Calculated properties

crystal; system; method; remark; energy change from the stoichiometric interface relative to O2 and H2 at 0 K, uncorrected [eV per OH added]
short-circuited W(110)/ZrO2(001)/W(110) capacitor with a polar Pca2_1 film; 8 cation planes thick, bcc W strained to fit the film, abrupt single-domain model, polarization counted from cubic fluorite, with 1/2 O added and 1/2 H added for each outermost cation at its top interface, polarized away from the top interface; RPBE on r2SCAN+rVV10 geometries; "not checked against measurements; includes any change in the interface's reconstruction"; -3.68